Simulation summary

formula  space group  case  experiment  functional  remark  result
free-standing SnO₂(001) (α-PbO₂-type parent phase, Pbcn, No. 60, thickness of 10 cation layers)  -  clean slab, indexed to a 4.7 × 5.7 × 5.2 Å bulk cell  -  r2SCAN on r2SCAN+rVV10 geometries  not checked against measurements  surface energy (mean of both faces) 1.66 J/m²; energy relative to the bulk rutile (P42/mnm) phase 330.9 meV per cation; energy of the crystal that it was cut from relative to the bulk rutile (P42/mnm) phase 50.4 meV per cation; magnitude of the difference between its faces' vacuum levels 0.00 eV
a free-standing (001) film of 6 cation layers cut from antipolar orthorhombic (Pbca) Hf0.5Zr0.5O2  -  indexed on a 10.0 × 5.2 × 5.1 Å cell, Hf and Zr in alternate planes, with 2 × (O replaced by NH) on each face per 53 Å² cell  -  PBEsol on r2SCAN+rVV10 geometries  not checked against measurements  surface energy (mean of both faces, relative to the crystal and free NH3 and H2O at 0 K) 2.35 J/m²; energy relative to the bulk monoclinic (P21/c) phase and free NH3 and H2O at 0 K 684.2 meV per cation; energy of the crystal that it was cut from relative to the bulk monoclinic (P21/c) phase 41.1 meV per cation
freestanding nanosheet of polar Pmn2_1-phase HfO₂ with (010) faces and 6 cation layers  -  indexing cell 3.4 Å × 5.1 Å × 3.8 Å, H₂O uptake of 1 per 26 Å² per side  -  r2SCAN on r2SCAN+rVV10 geometries  the same calculation in r2SCAN+rVV10 missed its lab check  surface energy (mean of both faces, relative to the crystal and free H2O at 0 K) 0.41 J/m²; energy change from the bare film (per H2O taken up, negative if favorable) -1.022 eV
a free-standing (001) film of 10 cation layers cut from α-PbO2-type (Pbcn) GeO2  -  indexed on a 4.3 × 5.3 × 4.8 Å cell, bare  -  PBEsol on r2SCAN+rVV10 geometries  not checked against measurements  surface energy (mean of both faces) 1.23 J/m²
W (wolfram)  No. 229  (100) surface plane, assuming the surface does not reconstruct  W (Im-3m): mean surface energy = 2.8 J/m² (crystal-vapor)  LDA on rescaled PBEsol geometries  not checked against measurements  surface energy 4.42 J/m²
unsupported (101) slab of rutile TiO₂ (space group P42/mnm) containing 6 cation layers  -  p(2×1), both faces with 1 O replaced by 2 Cl apiece, per 50 Å² cell  -  r2SCAN+rVV10  not checked against measurements  surface energy (mean of both faces, relative to the crystal and free HCl and H2O at 0 K) 0.94 J/m²; energy change from the bare film (per O replaced by 2 Cl, taking up HCl and giving off H2O, negative if favorable) -1.641 eV; magnitude of the difference between its faces' vacuum levels 0.01 eV; change in ionisation energy from the bare film (from the bulk band edge, mean of both faces) 1.21 eV
freestanding (100)-oriented film of rocksalt AlN (Fm-3m, 8 cation layers thick)  -  2×2 slab, coverage of 2 H₂O per 32 Å² on each face  -  PBEsol on r2SCAN+rVV10 geometries  the same calculation in r2SCAN+rVV10 missed its lab check; it may have no barrier to the lower form; only metastable  surface energy (mean of both faces, relative to the crystal and free H2O at 0 K) -0.41 J/m²; energy change from the bare film (per H2O taken up, negative if favorable) -1.948 eV
free-standing Al₂O₃(2̄01) (θ parent phase, C2/m, thickness of 6 cation layers)  -  Miller indices referred to a 11.8 × 2.9 × 5.6 Å cell, 2×1 surface cell, 4 H₂O adsorbed per 41 Å² cell on each surface  -  LDA on r2SCAN+rVV10 geometries  the same calculation in r2SCAN+rVV10 missed its lab check  surface energy (mean of both faces, relative to the crystal and free H2O at 0 K) -1.25 J/m²; energy change from the bare film (per H2O taken up, negative if favorable) -1.734 eV
Co  P63/mmc  (10-12) surface, unreconstructed, terrace ending in a close pair of planes, vicinal to (10-11), second lowest-energy edge termination in PBEsol, whose least coordinated atom is Co with 7 neighbours  Co (Fm-3m): mean surface energy = 2.282 J/m² (high temperature, near melting point)  RPBE on rescaled PBEsol geometries  not checked against measurements  surface energy 2.27 J/m²
free-standing wurtzite (P6_3mc) GaN(0001) slab with 3 cation layers  -  2×2 in-plane supercell, A = 35 Å², 3 OH⁻ added to the positive termination and an equal number of H⁺ to the negative one  -  one-shot HSE06 on r2SCAN+rVV10 orbitals and geometries  not checked against measurements  surface energy (mean of both faces, relative to the crystal and free H2O at 0 K) 0.28 J/m²; energy relative to the bulk wurtzite (P63mc) phase and free H2O at 0 K 103.0 meV per cation
Pt  Fm-3m  (132) surface, unreconstructed, vicinal to (111)  Pt (Fm-3m): mean surface energy = 2.28 J/m² (solid at melting point)  RPBE on rescaled PBEsol geometries  not checked against measurements  surface energy 1.53 J/m²
TiN (titanium(III) nitride)  No. 225  (153) surface plane, unreconstructed, vicinal to Ti-terminated (111), second-lowest-energy step-edge termination (PBEsol, midway chemical potentials), least-coordinated atom Ti with 2 neighbours, stoichiometric  -  r2SCAN+rVV10 on rescaled PBEsol geometries  not checked against measurements; run without spin, though a magnetic state lies lower  surface energy (chemical potentials midway between the pure elements' limits) 4.20 J/m²